## fluorine-terminated m-ZrO2(-111) with a F surface density of 18.0 nm⁻², reaction Zr* + F* + Zn(C2H5)2(g) → Zr(C2H5)* + ZnF(C2H5)(g) at a top Zr atom (originally bonded to 6 F; already out on the surface, 6.4 Å from its lattice site), on a reconstructed surface, cell area 1.33 nm²
ωB97M-V//r2SCAN+rVV10 results
remark: not checked against measurements; includes a rearrangement of the surface; the surface has many rebuilt forms, and lower ones may exist; the surface is metastable, as it has a lower form
reaction energy ΔE for taking up the ligand: 1.00 eV

## SiH2CH3 on Si-terminated NiSi2(111) with 7.8 preadsorbed CO per nm², 1.15 nm² surface supercell
rev-vdW-DF2 results
remark: the surface itself rearranges; the layer rearranges into a lower form than its reference; an adsorbed state may be short-lived; the layer has a lower arrangement that the search missed; the layer is metastable
shortest adsorbate-surface Si-Si bond length: 2.36 Å
intra-adsorbate C–H bond length: 1.10 Å
intra-adsorbate C–Si bond length: 1.88 Å
intra-adsorbate Si–H bond length: 1.50 Å

## a single Bi adatom at a close-packed step of W(110)
transition-state theory on PBEsol with r2SCAN+rVV10's prefactor results
remark: the same calculation in r2SCAN+rVV10 missed its lab check on barriers
terrace diffusion hop rate per path at 25 °C: 190 s⁻¹
terrace diffusion hop rate per path at 100 °C: 18000 s⁻¹
terrace diffusion hop rate per path at 250 °C: 3.4e+06 s⁻¹
terrace diffusion hop rate per path at 400 °C: 6.1e+07 s⁻¹

## α-quartz SiO2 in P3221, nearest-neighbor Li(i)–N(O) pair, charge +1, spin 1/2, about C1 symmetry, nucleus: N with 2 Si at 1.72 to 1.73 Å and 1 Li at 2.00 Å, part of the defect and with the most spin
DD-PBE0 on HSE06 geometries results
isotropic ¹⁴N hfcc: 29.0 MHz
¹⁴N anisotropic hyperfine constant b (A∥ = a + 2b): 40.6 MHz
C_Q(¹⁴N): 5.88 MHz
Voronoi atomic spin population ρ: 0.899 electrons

## pristine Al(111) slab, band of the antisymmetric Al-O stretch of O bonded to three Al (mixed with the Al-O stretch of O bonded to Al and Mo; the higher in wavenumber of 2 such; one mode per cell) at the reacting site after the step MoO2Cl2 → MoOCl2* + O*, 1.1 nm² supercell
rev-vdW-DF2 results
remark: the product may have lower forms
avg. bond length (stretching bonds): 1.844 Å

## bare α-Al2O3(0001), band of the umbrella of CH3 bonded to Si (3 modes per cell) at the reacting site after the step SiMe3Cl → SiMe3* + Cl*, 1.4 nm² cell
rev-vdW-DF2 results
remark: such values missed their lab check in r2SCAN+rVV10; other bonds also changed, which the equation doesn't show; the product may have lower forms
ω_harm (intensity-weighted mean): 1232 1/cm

## amorphous In-Zn oxide (In:Zn = 1:2), O atom (neighbours Zn at 1.92 Å (which has 3 O), Zn at 1.93 Å (4 O), Zn at 1.97 Å (4 O), Zn at 2.13 Å (5 O); 3.31 Å from the defect) at an O vacancy (charge +2; the missing O was bonded to 1 In and 3 Zn; nearest metals Zn at 2.3 Å, In at 2.4 Å, Zn at 2.8 Å, Zn at 2.9 Å and Zn at 3.0 Å)
r2SCAN ΔSCF results
remark: not checked against measurements; a learned potential made the glass; without the cell's charged background, about 0.2 eV higher per unit of positive charge
O 1s binding energy relative to the average for oxygen in the defect-free film: 0.50 eV

## rutile TiO2(110), clean surface, reaction MeOH → OMe* + H* (dissociative adsorption), surface cell area 1.15 nm²
transition-state theory on r2SCAN+rVV10 results
remark: this method missed its lab check on barriers; sensitive to the slab's thickness
log10 of the rate constant in s⁻¹ from the adsorbed state at 100 °C: 11.9
log10 of the rate constant in s⁻¹ from the adsorbed state at 200 °C: 12.0
log10 of the rate constant in s⁻¹ from the adsorbed state at 300 °C: 12.1
log10 of the rate constant in s⁻¹ from the adsorbed state at 400 °C: 12.2

## rearranged, initially bare m-ZrO2(001) slab with O replaced at an areal density of 0.9 nm⁻² by 2 Cl per O, reaction O(surface) + Cl2(g) → 2 Cl(surface) + 1/2 O2(g), surface unit cell of 1.07 nm²
RPBE//r2SCAN+rVV10 results
remark: not checked against measurements
average reaction energy from zero to this coverage: -1.48 eV

## wurtzite GaN in P63mc, Cd on Ga's site next to Sc on Ga's site, charge 0, spin 1/2, about Cs symmetry, nucleus: Ga with 4 N at 1.89 to 1.96 Å, 3.92 Å from the atom with the most spin, mean of 2 alike
r2SCAN on HSE06 geometries results
remark: the isotropic part lacks core polarization; in a test radical the isotropic part was over 25% off the all-electron value
isotropic hyperfine parameter a(⁶⁹Ga): -14.1 MHz
Ga-69 dipolar hyperfine constant A_dip (A∥ = A_iso + 2A_dip): -0.35 MHz

## Ga2O3 (amorphous), O atom (bonded to 2 Ga; 1.68 Å from the defect) at interstitial H (charge -1; as a hydroxyl; nearest metals Ga at 2.5 Å, Ga at 2.5 Å, Ga at 2.7 Å, Ga at 3.2 Å and Ga at 3.2 Å)
r²SCAN results
remark: not checked against measurements; a learned potential made the glass; metals trap two of the electrons; without the cell's charged background, about 0.2 eV higher per unit of positive charge; with the core hole its sign may differ
O 1s BE shift (initial state only) vs. mean O BE of the defect-free film: -0.66 eV
initial-state oxygen 1s core-electron binding energy minus that of the same atom without the defect: 0.09 eV

## amorphous HfO2 with 6.7 OH per nm², surface O atom (bonded to Hf, and to Si of the adsorbate; accepting an H bond from O; level with the adsorbate-free surface's top heavy atom) beside reacted SiH3Cl (split into SiH3 (on O) and Cl (on Hf)), coverage 0.84 per nm²
r2SCAN on r2SCAN+rVV10 geometries results
remark: one small patch, and a learned potential made the glass; other products may be lower
initial-state Bader charge of O (no core hole): -1.49 e
O Bader charge (core-hole state, incl. hole charge): -0.86 e

## Ca-Ta co-doped m-HfO2 (P21/c), 3.12 cat% Ca and 6.25 cat% Ta, no applied stress, one SQS realization with cell contents Hf29Ta2CaO64
r2SCAN+rVV10 results
ECN of O: 3.4
average first-shell bond length of O: 2.122 Å

## CH3CC(a) → CH2CC(a) + H(a) on Ti5Si3(0001)-Si/Ti
harmonic transition-state theory on optB88-vdW//rev-vdW-DF2 results
remark: the same calculation in rev-vdW-DF2 missed its lab check on barriers; the program warned about an electronic state
log10 k_fwd (s⁻¹) at 200 °C: -1.7
log10 k_fwd (s⁻¹) at 300 °C: 0.8
log10 k_fwd (s⁻¹) at 400 °C: 2.5
log10 of the reverse rate coefficient in s⁻¹ per surface site at 300 °C, for unit coverages of the reacting species: -1.1

## Si(100)-(2×1), with one Br on each dimer atom, C atom (in C2H6In; bonded to 3 H and In; one of 2 alike) of reacted InMe3 (split into C2H6BrIn (with Br from the slab, with no bond to the surface) and CH3 (on Si)), coverage 0.85 per nm²
r2SCAN ΔSCF on r2SCAN+rVV10 geometries results
remark: its lab check passed, but had no case like this; other products may be lower
E_B(C 1s) (adsorbate-free surface E_vac = 0, calibrated to one experimental line): 288.54 eV

## ScF3 (100) facet at its site of sixfold coordination, reaction Sc(NMe2)* + F* + Ga(NMe2)3(g) → Sc(NMe2)2* + GaF(NMe2)2(g) at a top Sc atom (originally bonded to 6 F), surface unit cell of 1.62 nm²
HSE06-D3(BJ)//r2SCAN+rVV10 results
remark: not checked against measurements; a state may be metastable
reaction energy ΔE for taking up the ligand: 0.62 eV

## rutile GeO2 in P42/mnm, Cd on Ge's site, charge 0, spin 1, about D2h symmetry, nucleus: O with 2 Ge at 1.84 to 1.87 Å and 1 Cd at 2.06 Å, 2.06 Å from the atom with the most spin, mean of 4 alike
DD-PBE0 on HSE06 geometries results
¹⁷O isotropic hyperfine coupling constant: -22.1 MHz
¹⁷O dipolar hyperfine coupling T (A∥ = a_iso + 2T): -21.7 MHz
¹⁷O quadrupolar coupling constant C_Q: 9.29 MHz
Voronoi atomic spin population ρ: 0.250 electrons

## a bilayer of ZrSSe (Se-Zr-S from the bottom) on ZrSe2 midway between AbC AcB and AbC BaC stacking, sites lettered from the bottom, anions in capitals, strained to a common lattice
HSE06-D3(BJ) on r2SCAN+rVV10 geometries results
remark: not checked against measurements
electrostatic potential step Δφ across the slab (vacuum above minus below): 77.4 mV

## gas-phase proton-transfer reaction GeCl2F2 + HF → GeClF3 + HCl
PBE0-D3(BJ)//ωB97X-D3(BJ) results
remark: the same calculation in ωB97M-V missed its lab check on activation energies
singlet TS enthalpy relative to isolated reactants (T = 298 K): 87.7 kJ mol⁻¹

## cubic C in Fd-3m, nearest-neighbor V(C)–Ge(C) pair, charge +1, spin 1/2, about C2h symmetry, nucleus: C with 4 C at 1.51 to 1.55 Å, 1.51 Å from the atom with the most spin, mean of 4 alike
DD-PBE0 on HSE06 geometries results
¹³C isotropic hyperfine parameter a_iso: -6.49 MHz
dipolar ¹³C hyperfine coupling constant T (A∥ = a_iso + 2T): 1.76 MHz
Voronoi atomic spin population ρ: 0.006 electrons

## B-Nb2O5 in C2/c, Rh on Nb's site
r2SCAN with HSE06 band edges results
remark: less sure for a partly filled d or f shell; a charge may not be stable; the host's gap is unsure
charge-state transition level (0/-) referenced to the VBM: 2.00 eV
charge-state transition level (0/-) under the CBM: 2.06 eV
charge-state transition level (-/2-) referenced to the VBM: 2.15 eV
charge-state transition level (-/2-) under the CBM: 1.91 eV

## monoclinic InGaZnO4 in P2/m, nearest-neighbor V(Ga)–Hf(In) pair, ordered cation arrangement, at the In site with 6 O nearest neighbours, mean distance 2.19 Å, net magnetization 2 μB in charge state 0 and 1 μB in charge state -1
HSE06 results
remark: one charge is never the lowest (negative U); from an extrapolated curve; such barriers missed their lab check, and real ones can be far lower
classical electron-capture energy barrier from the crossing of the configuration-coordinate curves, initial charge 0: 0.12 eV
classical barrier for hole capture at charge state -1 (configuration-coordinate diagram): 0.04 eV

## amorphous In-Ga-Zn-O (In:Ga:Zn = 4:1:1), O atom (bonded to 3 In and 1 Ga; 2.73 Å from the defect) at an O vacancy (charge +2; the missing O was bonded to 4 In; nearest metals In at 2.0 Å, In at 2.3 Å, In at 2.5 Å, In at 2.6 Å and In at 3.1 Å)
LAK on r2SCAN geometries results
remark: such values missed their lab check; a learned potential made the glass; includes a lasting rearrangement of the glass
¹⁷O NMR quadrupolar coupling parameter C_Q: 3.60 MHz

## luzonite Ga0.75Al0.25As in P-43m, point defect Rh(Ga), ordered alloy
r2SCAN with HSE06 band edges results
zero-phonon line for hole capture in charge state -1: 0.85 eV

## gas-phase dissociation NbF4(OtBu)⁺ (in loosely held pieces) → NbF4⁺ + OtBu
ωB97M-V//ωB97X-D3(BJ) results
remark: not checked against measurements
ΔE_diss(0 K): 2.72 eV

## ruthenium at the Σ3 (111)[1-10] symmetric tilt grain boundary in fcc iridium, 1 solute atom per 0.77 nm²
r²SCAN results
remark: only its sign was checked against measurements
ΔW_sep per solute atom (Rice-Wang), solute at the most stable site of either fracture surface, negative for embrittlement: -0.07 eV
areal change in separation energy caused by the solute, for the most favorable site on either fracture surface: -0.01 J m⁻²

## ferroelectric orthorhombic (Pca2_1) ZrO2(111) sandwiched between short-circuited Ag(111) electrodes, 6 cation planes thick, fcc Ag strained to fit the film, abrupt single-domain model, polarization counted from cubic fluorite, at the interface that the polarization points away from
r2SCAN+rVV10 results
remark: not checked against measurements; the electrode is strained by up to 6.2%
number of contacts per unit area between film O and electrode Ag atoms: 6.6 per nm²
smallest interatomic separation between film-side O and electrode-side Ag: 2.25 Å
mean interfacial bond length between film O and electrode Ag: 2.38 Å
number of contacts per unit area between film Zr and electrode Ag atoms: 21.9 per nm²
smallest interatomic separation between film-side Zr and electrode-side Ag: 3.35 Å
mean interfacial bond length between film Zr and electrode Ag: 3.65 Å

## reaction SiH3N(CH3)2* → N(CH3)2* + SiH3* on Si-terminated MnP-type RhSi(011) (axes b < a < c) precovered with 3.8 CH2CHCH2 per nm², 1.58 nm² surface supercell
optB88-vdW//rev-vdW-DF2 results
remark: the same calculation in rev-vdW-DF2 missed its lab check on clean surfaces' barriers; the layer has a lower arrangement that the search missed; the layer rearranges into a higher form than its reference, and a lower one may exist; only an estimate, as no saddle converged
transition-state energy relative to that on the clean surface, both referenced to the gas phase: 0.49 eV

## orthorhombic Si2N2O in Cmc21, nearest-neighbor O(N)–B(Si) pair, charge +1, spin 1/2, about C1 symmetry, nucleus: N with 3 Si at 1.70 to 1.75 Å, 2.72 Å from the atom with the most spin
r2SCAN on HSE06 geometries results
C_Q(¹⁴N): -1.76 MHz
Voronoi atomic spin population ρ: 0.062 electrons

## Al(CH3)Cl2 adsorbed on RuAl(110) exposing both Al and Ru atoms
RPBE//rev-vdW-DF2 results
remark: the same calculation in rev-vdW-DF2 missed its lab check on binding energies
harmonic free energy of adsorption at 10 Pa and 200 °C: 0.25 eV
harmonic free energy of adsorption at 10 Pa and 300 °C: 0.52 eV
harmonic free energy of adsorption at 10 Pa and 400 °C: 0.78 eV

## one excess Pt atom in hydrogenated a-SiN at 20 at.% H, q = -1, midgap Fermi level, mean over the most stable site in each supercell
r²SCAN results
remark: not checked against measurements; the glass is a bond-switching model; the glass settled further in some cells; charge or spin leaves the guest in some cells
solution energy with bulk platinum as the reference state: 1.12 eV
E_sol (ref. free Pt atom): -4.55 eV

## bare TiN(100), C atom (bonded to N and 4 Ti of the surface) of reacted CF (split into C (on N and Ti) and F (on Ti)), coverage 0.86 per nm²
RPBE ΔSCF on r2SCAN+rVV10 geometries results
remark: its lab check passed, but had no case like this; other products may be lower
C 1s binding energy (referenced to the Fermi level, calibrated to one measured line): 283.29 eV